DFT results

We ran PBE+D3(BJ) on WMo2S6 (Cm, no. 8) (ε_biax = +3% in the (001) plane) and found that its largest W–ligand distance in the first coordination shell is 2.420 Å and its strain along the (001) plane normal is -1.550 %.

When Nb2W3 (Fmmm, no. 69) (ε_biax = -1.5% in the (001) plane) is calculated with GGA-PBEsol, the largest W–ligand distance in the first coordination shell is 3.213 Å and the strain along the (001) plane normal is 1.485 %.

When Nb2WMoSe8 (Imm2) (+2% biaxial strain in the (010) plane) is calculated with PBE+D3(BJ), the largest W–ligand distance in the first coordination shell is 2.561 Å and the strain along the (010) plane normal is -0.765 %.

We ran r²SCAN on TiVW2N2 (C2221, no. 20) and found that its largest W–ligand distance in the first coordination shell is 2.137 Å.